{"compound": "low-density non-crystalline InGaZnO4 (mass density 5.24 g/cm³)", "system": "Zn atom (bonded to 4 O; 3.60 Å from the defect) at an O vacancy holding two H (charge 0; as two H on metals; the missing O was bonded to 1 In, 1 Ga and 1 Zn; nearest metals Ga at 1.7 Å, Zn at 1.8 Å, In at 2.7 Å, Zn at 2.8 Å and In at 3.5 Å)", "method": "r²SCAN", "remark": "not checked against measurements; a learned potential made the glass; with the core hole its sign may differ", "initial-state Zn 1s core-level binding energy shift relative to the Zn average in the defect-free film [eV]": -0.08, "ΔEB(Zn 1s, initial state) with respect to the same site in the defect-free cell [eV]": -0.01}
{"compound": "α-cristobalite SiO2(101) terminated by 4.9 non-geminal single silanol groups per nm²", "system": "reaction O-HfCl3* + H2O2 → O-HfCl2(OOH)* + HCl (co-reactant's ligand exchange; following O-H* + HfCl4 → O-HfCl3* + HCl; the grafted Hf is bonded to one O and one OH of the surface), A = 1.63 nm² per surface cell", "method": "transition-state theory on rev-vdW-DF2//r2SCAN+rVV10", "remark": "r2SCAN+rVV10 missed its lab check on barriers; the products lie above the transition state", "log10(rate/s⁻¹) per free site from the gas at 1 Torr, 100 °C": 2.1, "log10(rate/s⁻¹) per free site from the gas at 1 Torr, 200 °C": 1.7, "log10(rate/s⁻¹) per free site from the gas at 1 Torr, 300 °C": 1.4, "log10(rate/s⁻¹) per free site from the gas at 1 Torr, 400 °C": 1.2, "log10 of the rate constant in s⁻¹ from the adsorbed state at 100 °C": 2.3, "log10 of the rate constant in s⁻¹ from the adsorbed state at 200 °C": 4.3}